amorphous oxide with a metal composition of In:Ga:Zn = 5:1:6, 90 O atoms, defect-free quenched configuration #3; LAK on r²SCAN geometries (remark: such values missed their lab check; a learned potential made the glass); mean size of the quadrupole coupling C_Q of ¹⁷O (over all): 2.81 MHz; mean size of the quadrupole coupling C_Q of ¹⁷O (over the 24 bonded to 3 metals): 3.98 MHz; mean size of the quadrupole coupling C_Q of ¹⁷O (over the 65 bonded to 4 metals): 2.41 MHz